- orthorhombic FePI (space group Pmn2₁, #31), uniaxially strained by -1% along [010]: PBEsol+U volume 17.4 Å3/atom
- tetragonal ordered HfGe₀.₅Si₀.₅Te (space group P4̄m2, #115), +2% (001) biaxial strain: PET-MAD-S 1.6 (machine-learned potential) (remark: doubtful: it relaxed to a cell whose proportions differ from the given one's by over 8%) volume 23.4 Å3/atom
- trigonal NbWSe₄ (space group P3̄m1, #164), -1.6% (0001) biaxial strain: GFN1-xTB (tight binding) volume 17.8 Å3/atom
- monoclinic NiAu (space group C2/m, #12), -1% (100) biaxial strain: GGA-PBE volume 14.1 Å3/atom